Computed values

crystal  space group  system  theory  strain energy per atom [meV per atom]  mean in-plane stress σ$_∥$ (positive = tensile) [GPa]
Ga$_2$AlAs$_3$  No. 119  +2.4% (001) biaxial strain, out-of-plane dimension fixed  DFT-r2SCAN  12.87  3.659